{"formula": "reaction Ru(chd)(CO)* → Ru(chd)* + CO* on Ru(0001)", "case": "chd: 1,3-cyclohexadiene", "xc": "rev-vdW-DF2", "remark": "this method missed its lab check", "forward activation barrier from the adsorbed reactant [eV]": 0.49}
{"formula": "gas-phase reaction CH3NHCCH → CHCNH + CH3", "xc": "a collision-limit estimate on ωB97M-V//PBE0-D3(BJ) with Lindemann falloff", "remark": "not checked against measurements", "log10 of the upper limit to the rate constant in s⁻¹ at 300 °C in 100 Pa of N2": -8.0}
{"formula": "aqueous transformation of the reactants H2O and Sc(OH)2(OScF(OH)(H2O))(H2O) into the products ScF(OH)2(H2O) and Sc(OH)3(H2O)", "case": "undissociated solutes at 1 mol L⁻¹ in pure water, no explicit solvent molecules", "xc": "r²SCAN-D4/SMD//B3LYP-D4", "remark": "checked against only a few measurements", "reaction Gibbs energy ΔrG at 25 °C [kJ mol⁻¹]": 40.1}
{"formula": "gas-phase dissociation TiCl(NMe2) → TiCl + NMe2", "xc": "r²SCAN-D4//ωB97X-D3(BJ)", "remark": "not checked against measurements", "bond dissociation energy (BDE) at 0 K [eV]": 3.50}
{"formula": "gas-phase reaction Mo(OiPr)5 → Mo(OH)(OiPr)4 + propene", "xc": "ωB97M-V//PBE0-D3(BJ)", "remark": "not checked against measurements", "enthalpy of reaction at 298 K [kJ mol⁻¹]": 67.6, "reaction Gibbs free energy at 298 K and 1 bar [kJ mol⁻¹]": 12, "reaction Gibbs free energy at 500 K and 1 bar [kJ mol⁻¹]": -27, "reaction Gibbs free energy at 700 K and 1 bar [kJ mol⁻¹]": -67}
{"formula": "C", "sg": "Fd-3m", "case": "interstitial N, neutral, 1 unpaired electron, 1e20 defects/cm³", "xc": "PBEsol (partly with r²SCAN force constants) + T-matrix and Boltzmann transport", "remark": "the same calculation in r2SCAN missed its lab check; leaves out scattering by the defect's spin or reorientation; from a small supercell, whose images affect the defect strongly", "decrease in the lattice contribution to the thermal conductivity at 300 K [%]": 64, "thermal resistivity increment ΔW (300 K) [m K/kW]": 0.76}
{"formula": "elementary step *H2O + *O → 2 *OH on the Al-terminated (100) surface of RuAl", "xc": "harmonic transition-state theory on RPBE//rev-vdW-DF2", "remark": "no saddle, as the path falls straight to the products", "log10 of the site-normalized forward rate constant in s⁻¹ at unit coverages, 200 °C": 12.9, "log10 of the site-normalized forward rate constant in s⁻¹ at unit coverages, 300 °C": 12.9, "log10 of the site-normalized forward rate constant in s⁻¹ at unit coverages, 400 °C": 13.0, "log10 of the site-normalized backward rate constant in s⁻¹ at unit coverages, 300 °C": 4.9}
{"formula": "gas-phase dissociation SiCl(OMe)3⁺ → SiCl(OMe)2⁺ + OCH3", "xc": "ωB97M-V//ωB97X-D3(BJ)", "remark": "not checked against measurements", "energy of dissociation at 0 K [eV]": 1.86}
{"formula": "indium gallium zinc oxide", "sg": "P2/m", "case": "defect pair of a zinc antisite on the gallium site and a zinc antisite on the gallium site, Ga and Zn ordered in rows, charge 0, spin 1, about C2h symmetry, nucleus: O with 1 Zn at 1.93 Å and 3 In at 2.17 to 2.20 Å, 2.92 Å from the atom with the most spin, mean of 2 alike", "xc": "HSE06", "net p-electron spin within the atom's projector augmented-wave sphere [electrons]": 0.038}
{"formula": "the gas-phase dissociative electron attachment e⁻ + HfO → Hf + O⁻", "xc": "CCSD(T)//ωB97X-D3(BJ)", "remark": "not checked against measurements; includes a large, rough spin-orbit shift; an atom's spin-orbit lowering may be too small", "thermochemical threshold Eth(0 K) [eV]": 7.05}
{"formula": "4H-carborundum", "case": "silicon-site rhodium, polytype 4H, site Si_h, q = +1, N_def = 1E20 cm^-3, carrier scattering excluded, direction-averaged", "xc": "PBEsol (partly with r²SCAN force constants) + T-matrix and Boltzmann transport", "remark": "the same calculation in r2SCAN missed its lab check on dopants that give free carriers; the defect's scattering is probably a little low; from a small supercell, whose images affect the defect strongly", "lattice thermal conductivity at 300 K with defect scattering from force-constant changes only [W/mK]": 294}
{"formula": "wurtzite AlN", "sg": "P63mc", "case": "Si on Al's site, charge +1", "xc": "PBEsol", "d_Si–N (4 nearest N) [angstrom]": 1.78, "radial force constant kr between Si and each of its 4 nearest N neighbours [eV/Å²]": 11.4}
{"formula": "gaseous CuCp(CNMe)", "case": "name: (cyclopentadienyl)(methyl isocyanide)copper", "xc": "PBE0-D3(BJ)//ωB97X-D3(BJ)", "remark": "not checked against measurements; the ion is at best metastable", "vertical detachment energy (VDE) of the anion [eV]": 1.13}
{"formula": "second transition state in the aqueous oxidation of the Si-Si bond of Si(SiH3)2(OH)-SiH3 (a cluster model of silicon) by HO2⁻", "case": "no further explicit waters, etchant at 1 mol/L, multistep oxidation; at this point: Si-O forms, Si-Si breaks, O-O breaks and H transfer", "xc": "B3LYP-D4/C-PCM", "Si–Si distance to the leaving group [angstrom]": 2.466, "imaginary frequency magnitude [1/cm]": 36}
{"formula": "Rh2Si", "sg": "Pnma", "case": "randomly placed Rh atoms on Si sites, 6.2 per 100 lattice sites, or 19% of the Si sites", "xc": "r²SCAN on PBEsol geometries", "remark": "the perfect host distorts too", "DOS at EF [states/(eV atom)]": 0.91}
{"formula": "bare GaSb(110)", "xc": "r²SCAN on r²SCAN+rVV10 geometries", "optical dielectric constant ε∞ at the center of a thin slab, perpendicular to the surface": 14.8}
{"formula": "F-covered Al3Ta(110) surface with Al termination (atomic F adlayer)", "case": "A = 1.4 nm²", "xc": "rev-vdW-DF2", "remark": "the surface itself rearranges; lies above a mixture of thinner and denser layers in rev-vdW-DF2; may be far too high, as forms that rebuild the surface were set aside", "electron work function at a surface coverage of 12.9 nm⁻² [eV]": 4.85, "adsorbate Bader charge, averaged over the adlayer, at 12.9 adsorbates/nm² [e]": -0.92}
{"formula": "SiH2N(CH3)2(ads) on HfSi(210) (Si-term., b < c < a)", "xc": "rev-vdW-DF2", "remark": "this method missed its lab check", "formation energy referenced to gas-phase CH4, NH3, SiH4 and H2 [eV]": -0.17}
{"formula": "TiN(100) (clean surface)", "case": "MoCl5 adsorbed on a full inhibitor layer of thiophene (bound by thiophene → C4H3S* + ½ H2; 3.9 per nm²), less one molecule per cell,, supercell area of 1.78 nm²", "xc": "transition-state theory on rev-vdW-DF2//r²SCAN+rVV10", "remark": "not checked against measurements; its electronic state is in doubt; with estimated vibrations", "kB T² d ln k_des/dT for molecular desorption at 400 °C [eV]": 3.16, "log10 of the rate coefficient for molecular desorption in s⁻¹ at 250 °C": -11.2, "log10 of the rate coefficient for molecular desorption in s⁻¹ at 400 °C": -4.4, "log10 of the rate coefficient for molecular desorption in s⁻¹ at 550 °C": -0.1}
{"formula": "gas-phase reaction In(NEtMe)3 → In(NEtMe)2 + NEtMe", "xc": "PBE0-D3(BJ)", "remark": "not checked against measurements", "enthalpy of bond dissociation at 298 K [kJ mol⁻¹]": 208.7, "entropy of reaction, ΔS_rxn (T = 298 K, P = 1 bar) [J/(mol K)]": 204}
{"formula": "a-InGaZnO (In:Ga:Zn = 5:1:3)", "case": "O atom (of those within 4 Å) whose 1s level changes most at an O vacancy (charge +2)", "xc": "r²SCAN with half a core hole", "remark": "such values missed their lab check; a learned potential made the glass; some sites aren't minima in HSE06; some sites include a lasting rearrangement of the glass", "site-averaged O K-edge XANES onset energy (16 sites, 0.25 Mb cross-section criterion, 1 eV broadening, energy scale aligned with the measured ZnO peak) [eV]": 531.36, "photon energy at which the O K-edge absorption cross-section rises to 0.25 Mb (lowest of 16 sites, 1 eV broadening, calibrated on the experimental ZnO peak) [eV]": 530.64, "upper end of the range of oxygen K-edge onsets across 16 sites (defined at 0.25 Mb, 1 eV spectral broadening, energy axis calibrated with the measured ZnO peak) [eV]": 532.20, "spread (1 s.d.) of the X-ray absorption onset at the oxygen K edge among 16 sites [eV]": 0.48, "O K-edge XANES onset at 0.25 Mb (mean of the 3 sites with 2 In and 2 Zn nearest neighbours, broadened by 1 eV, energy scale aligned to the measured ZnO peak) [eV]": 530.79, "O K-edge XANES onset at 0.25 Mb (mean of the 4 sites with 3 In and 1 Zn nearest neighbours, broadened by 1 eV, energy scale aligned to the measured ZnO peak) [eV]": 531.38}
{"formula": "gas-phase reaction Al(MeCp)(CH3)2 → Al(CH3)2 + MeCp", "xc": "CCSD(T)//PBE0-D3(BJ)", "remark": "not checked against measurements", "enthalpy of reaction at 298 K [kJ mol⁻¹]": 327.9}
{"formula": "the reaction Ti(CH3)F3* + H* → TiF3* + CH4* on Al-terminated Al3Ti(110)", "xc": "r²SCAN+rVV10//rev-vdW-DF2", "remark": "this method puts whole depositions too far uphill; may include the slab's own magnetism", "surface reaction energy ΔE, each adsorbate in its own cell [eV]": 0.10}
{"formula": "a-InGaZnO (In:Ga:Zn = 2:1:1)", "case": "O atom (bonded to 2 In and 1 Zn at 1.88 to 2.09 Å), non-defective cell, melt-quench realization 7", "xc": "LAK on r²SCAN geometries", "remark": "such values missed their lab check; a learned potential made the glass", "electric quadrupole coupling constant C_Q of the O-17 nucleus [MHz]": 3.22}